AlY2LaN (P4/mmm, no. 123) by PBEsol -> theoretical E_gap 0.00 eV
monoclinic magnesium tungsten oxide, [100]–[010] shear strain: +2.25% by optB88-vdW -> theoretical E_gap 3.48 eV [lab value: unstrained MgWO4 (wolframite, P2/c): band gap = 4.06 eV (direct, optical absorption)]